Computed values

Crystal	Symmetry	Functional	Field gradient Vzz (Y) [×10²¹ V/m²]	Field gradient's asymmetry (Y)	Field gradient Vzz (Nb) [×10²¹ V/m²]	Field gradient's asymmetry (Nb)	Quadrupole coupling size (Nb) [MHz]	Highest NQR line (Nb) [MHz]
Y2NbRh5Zn2	P4/mbm	DFT-r2SCAN	-3.78	0.58	-4.01	0.00	31.0	5.17